Simulation summary

PET-OMat-S (machine-learned potential) predicts that tetragonal CaSc2Pt3 (P4/mmm) has an elastic constant C44 of 36.55 GPa, a Poisson's ratio (Hill average) of 0.345, a longitudinal speed of sound in a polycrystal of 3.711 km/s, a transverse speed of sound in a polycrystal of 1.804 km/s and an elastic Debye temperature of 225.0 K.
PBEsol predicts that rhombohedral RbFeF6 (R-3m) has an elastic constant C44 of 4.03 GPa, a largest spin moment on one atom of 2.239 μB, a Poisson's ratio (Hill average) of 0.313, a longitudinal speed of sound in a polycrystal of 2.617 km/s, a transverse speed of sound in a polycrystal of 1.366 km/s and an elastic Debye temperature of 182.2 K.
PBEsol gives MnMg3Se4 (P-42m) an elastic constant C44 of 20.75 GPa, a highest zone-centre vibration of the computed cell of 323.3 cm⁻¹, a largest spin moment on one atom of 4.241 μB, a Poisson's ratio (Hill average) of 0.368, a longitudinal speed of sound in a polycrystal of 4.365 km/s and a transverse speed of sound in a polycrystal of 1.997 km/s.
HSE06 gives cubic RuCuAl2 (Fm-3m) an elastic constant C44 of 112.3 GPa and a Poisson's ratio (Hill average) of 0.353.
PET-OMat-S (machine-learned potential) predicts that tetragonal MgPt4PdSb (P4/mmm) has an elastic constant C44 of 66.65 GPa, a Poisson's ratio (Hill average) of 0.327, a longitudinal speed of sound in a polycrystal of 4.129 km/s, a transverse speed of sound in a polycrystal of 2.093 km/s and an elastic Debye temperature of 269.9 K.
PET-OMat-S (machine-learned potential) gives Sc3Ag2 (P-3m1) an elastic constant C44 of 23.47 GPa, a Poisson's ratio (Hill average) of 0.340, a longitudinal speed of sound in a polycrystal of 4.371 km/s, a transverse speed of sound in a polycrystal of 2.152 km/s and an elastic Debye temperature of 253.3 K.
PET-MAD-S 1.6 (machine-learned potential) gives rhombohedral ordered Mg0.2Hg0.8Te (R3m) an elastic constant C44 of 8.17 GPa, a Poisson's ratio (Hill average) of 0.384, a longitudinal speed of sound in a polycrystal of 2.698 km/s, a transverse speed of sound in a polycrystal of 1.173 km/s and an elastic Debye temperature of 120.4 K.
MACE-MPA-0 (machine-learned potential) gives rhombohedral KInCl3 (R3) an elastic constant C44 of 8.25 GPa, a Poisson's ratio (Hill average) of 0.334, a longitudinal speed of sound in a polycrystal of 3.017 km/s, a transverse speed of sound in a polycrystal of 1.507 km/s and an elastic Debye temperature of 155.9 K.
SevenNet-0 (machine-learned potential) predicts that rhombohedral HgCd4Se2Te3 (R3m) has an elastic constant C44 of 9.07 GPa, a Poisson's ratio (Hill average) of 0.375, a longitudinal speed of sound in a polycrystal of 2.910 km/s, a transverse speed of sound in a polycrystal of 1.300 km/s and an elastic Debye temperature of 135.0 K.
PET-OMat-S (machine-learned potential) gives TaNbMo6 (P4/mmm) an elastic constant C44 of 78.05 GPa, a Poisson's ratio (Hill average) of 0.322, a longitudinal speed of sound in a polycrystal of 5.763 km/s, a transverse speed of sound in a polycrystal of 2.955 km/s and an elastic Debye temperature of 388.5 K.
PET-MAD-S 1.6 (machine-learned potential) gives rhombohedral Al5N4Sb (R3m) (remark: doubtful: the cell is unstable against strain in DFT) an elastic constant C44 of 0.52 GPa and a Poisson's ratio (Hill average) of 0.374.
PET-MAD-S 1.6+D3(BJ) (machine-learned potential) predicts that ScIn2AlN4 (R3m) has an elastic constant C44 of 119.1 GPa, a Poisson's ratio (Hill average) of 0.253, a longitudinal speed of sound in a polycrystal of 7.587 km/s, a transverse speed of sound in a polycrystal of 4.365 km/s and an elastic Debye temperature of 648.1 K.
LDA predicts that InNiSb (F-43m) has an elastic constant C44 of 31.23 GPa, a Poisson's ratio (Hill average) of 0.343, a longitudinal speed of sound in a polycrystal of 4.264 km/s, a transverse speed of sound in a polycrystal of 2.087 km/s and an elastic Debye temperature of 260.2 K.
PET-MAD-S 1.6 (machine-learned potential) predicts that rhombohedral CaMgSe2 (R3m) has an elastic constant C44 of 27.46 GPa, a Poisson's ratio (Hill average) of 0.239, a longitudinal speed of sound in a polycrystal of 5.041 km/s, a transverse speed of sound in a polycrystal of 2.951 km/s and an elastic Debye temperature of 340.6 K.
PET-MAD-S 1.6 (machine-learned potential) predicts that rhombohedral ordered Sr0.5Ca0.5Br (R-3m) has an elastic constant C44 of 8.85 GPa, a Poisson's ratio (Hill average) of 0.303, a longitudinal speed of sound in a polycrystal of 2.904 km/s, a transverse speed of sound in a polycrystal of 1.544 km/s and an elastic Debye temperature of 149.5 K.
PBEsol predicts that Ba3SiSeS3O (R3m) has an elastic constant C44 of 15.90 GPa, a highest zone-centre vibration of the computed cell of 840.5 cm⁻¹, an energy of mixing from Ba3SiS4O and Ba3SiSe4O in the R3m structure of -4.433 meV/atom, a Poisson's ratio (Hill average) of 0.318, a longitudinal speed of sound in a polycrystal of 3.940 km/s and a transverse speed of sound in a polycrystal of 2.035 km/s.
HSE06 gives ZnNi2Cu3 (P6/mmm) an elastic constant C44 of 46.78 GPa, a Poisson's ratio (Hill average) of 0.317, a longitudinal speed of sound in a polycrystal of 4.962 km/s, a transverse speed of sound in a polycrystal of 2.570 km/s and an elastic Debye temperature of 365.0 K.
PET-OMAD-S+D3(BJ) (machine-learned potential) predicts that tetragonal SrCa2NSb (P4/mmm) has an elastic constant C44 of 45.29 GPa, a Poisson's ratio (Hill average) of 0.163, a longitudinal speed of sound in a polycrystal of 5.466 km/s, a transverse speed of sound in a polycrystal of 3.467 km/s and an elastic Debye temperature of 400.4 K.
r2SCAN+rVV10 predicts that trigonal Ge3S2Se4 (P3m1) has an elastic constant C44 of 9.19 GPa and a Poisson's ratio (Hill average) of 0.260.
PET-OMat-S (machine-learned potential) gives LaAu2ZnGa (I-4m2) (remark: doubtful: it relaxed to a cell whose proportions differ from the given one's by over 8%) an elastic constant C44 of 25.91 GPa, a Poisson's ratio (Hill average) of 0.415, a longitudinal speed of sound in a polycrystal of 3.164 km/s, a transverse speed of sound in a polycrystal of 1.206 km/s and an elastic Debye temperature of 146.4 K.
r²SCAN predicts that tetragonal tantalum arsenide (I4_1md) has an elastic constant C44 of 91.85 GPa, a highest zone-centre vibration of the computed cell of 274.3 cm⁻¹, a Poisson's ratio (Hill average) of 0.267, a longitudinal speed of sound in a polycrystal of 5.176 km/s, a transverse speed of sound in a polycrystal of 2.919 km/s and an elastic Debye temperature of 373.1 K.
PET-OMat-S (machine-learned potential) gives hexagonal ZrAuIn (P6_3mc) an elastic constant C44 of 46.61 GPa, a Poisson's ratio (Hill average) of 0.308, a longitudinal speed of sound in a polycrystal of 3.732 km/s, a transverse speed of sound in a polycrystal of 1.966 km/s and an elastic Debye temperature of 236.4 K.
MACE-MPA-0 (machine-learned potential) gives tetragonal CaAg2GaS4 (I-42m) an elastic constant C44 of 12.96 GPa, a Poisson's ratio (Hill average) of 0.338, a longitudinal speed of sound in a polycrystal of 4.212 km/s, a transverse speed of sound in a polycrystal of 2.082 km/s and an elastic Debye temperature of 251.1 K.
PBEsol gives RhCuAs (F-43m) an elastic constant C44 of 42.67 GPa, a Drude plasma energy (mean over directions) of 6.870 eV, a resistivity times mean free path, ρλ (mean over directions) of 7.105 10⁻¹⁶ Ω m², a Poisson's ratio (Hill average) of 0.422, a longitudinal speed of sound in a polycrystal of 4.733 km/s and a transverse speed of sound in a polycrystal of 1.735 km/s.
PET-OMat-S (machine-learned potential) gives tetragonal Ru3Zn (I4/mmm) an elastic constant C44 of 102.7 GPa, a Poisson's ratio (Hill average) of 0.375, a longitudinal speed of sound in a polycrystal of 5.364 km/s, a transverse speed of sound in a polycrystal of 2.401 km/s and an elastic Debye temperature of 335.8 K.
MACE-MPA-0 (machine-learned potential) gives BaPt2Zn4 (I4/mmm) an elastic constant C44 of 19.12 GPa, a Poisson's ratio (Hill average) of 0.360, a longitudinal speed of sound in a polycrystal of 3.528 km/s, a transverse speed of sound in a polycrystal of 1.652 km/s and an elastic Debye temperature of 210.1 K.
PET-OMat-S (machine-learned potential) predicts that trigonal ZrTiRuN3 (P312) has an elastic constant C44 of 128.5 GPa, a Poisson's ratio (Hill average) of 0.305, a longitudinal speed of sound in a polycrystal of 7.390 km/s, a transverse speed of sound in a polycrystal of 3.913 km/s and an elastic Debye temperature of 591.4 K.
PET-MAD-S 1.6 (machine-learned potential) gives tetragonal ZnPbP2 (I-42d) an elastic constant C44 of 43.58 GPa, a Poisson's ratio (Hill average) of 0.285, a longitudinal speed of sound in a polycrystal of 4.301 km/s, a transverse speed of sound in a polycrystal of 2.359 km/s and an elastic Debye temperature of 271.7 K.
PET-OMAD-S (machine-learned potential) gives tetragonal AuInSn2 (P4mm) an elastic constant C44 of 6.74 GPa, a Poisson's ratio (Hill average) of 0.453, a longitudinal speed of sound in a polycrystal of 2.650 km/s, a transverse speed of sound in a polycrystal of 0.774 km/s and an elastic Debye temperature of 92.02 K.
SevenNet-0 (machine-learned potential) predicts that tetragonal CdLa3Y2 (P4/mmm) has an elastic constant C44 of 4.20 GPa, a Poisson's ratio (Hill average) of 0.438, a longitudinal speed of sound in a polycrystal of 2.662 km/s, a transverse speed of sound in a polycrystal of 0.887 km/s and an elastic Debye temperature of 92.82 K.
PET-OMAD-S (machine-learned potential) predicts that rhombohedral Pt3In2S2 (R-3m) (remark: doubtful: the cell is unstable against strain in DFT) has an elastic constant C44 of 31.75 GPa and a Poisson's ratio (Hill average) of 0.400.
PET-OMat-S (machine-learned potential) gives tetragonal MgZnSi2As4 (I-4) an elastic constant C44 of 47.20 GPa, a Poisson's ratio (Hill average) of 0.263, a longitudinal speed of sound in a polycrystal of 5.215 km/s, a transverse speed of sound in a polycrystal of 2.957 km/s and an elastic Debye temperature of 343.2 K.